DFT (r2SCAN) run on cubic ScAu5 (space group F-43m) finished: DOS within ~0.2 eV of EF = 0.569 states/eV per atom, G_Hill = 26.91 GPa, Hill-averaged Young's modulus = 75.84 GPa, C11 = 170.6 GPa, C12 = 123.2 GPa, C44 = 29.30 GPa